Computed values

Y2Zn17 in R-3m, no. 166, (0001)-oriented surface, slab: large by r2SCAN => DFT-r2SCAN adsorption energy of atomic chlorine -1.94 eV, OH adsorption energy using the regularized-restored SCAN (r²SCAN) functional -1.40 eV, r2SCAN adsorption energy of Cl relative to that of OH -0.54 eV
Cu3Mn4ThO12 in Im-3 by r2SCAN => shear modulus 99 GPa, Young's modulus 260 GPa
TeO2 in P43212 by the study of doping limits (r2SCAN+rVV10, against HSE06's band edges) => n-type doping limit below the CBM 1.06 eV
Cu8Cd3Sn4NbTe8Se8 in Cm, no. 8 by r2SCAN+rVV10 => net magnetic moment μ 0.00 μB per atom
NaLaTiO4 in P4/nmm by r2SCAN => crystal density 4.91 g/cc, cohesive energy of the solid 6.25 eV per atom
Cs2Pb2Te3 in C2/c, neutral Te vacancy by r2SCAN+rVV10 => change in net magnetic moment per vacancy 0.00 μB
SiPN3 in P21, no. 4 by QSGW with the vertex => bandgap E_g (QSGW + vertex) 7.17 eV, vertex-corrected QSGW direct band gap 7.28 eV
SrGa2Si2O8 feldspar by HSE06 => calculated E_g 5.86 eV